Computed values

rhombohedral LaAuPd₂ intermetallic in #160, same cell size and shape as LaAuCu₂; r2SCAN; mean NN distance 2.700 Å; average distance from the Pd site to its first coordination shell 2.782 Å
BaSrHgAs2 in Cmc21, on the lattice of BaSrHgP2; r2SCAN; mean NN distance 2.876 Å; average distance from the As site to its first coordination shell 3.022 Å
tetragonal SiS2 in I-42d, +1.12% shear strain between [110] and [001]; r2SCAN; mean NN distance 2.137 Å; min. S–1NN distance 2.136 Å; distance from S to its farthest first-shell neighbor 2.140 Å
tetragonal CaCu₂AlS₄ (calcium copper aluminum sulfide) in #121, same cell size and shape as CaAg₂AlS₄; r2SCAN; mean NN distance 2.430 Å; mean distance between the copper site and the 4 closest atoms 2.520 Å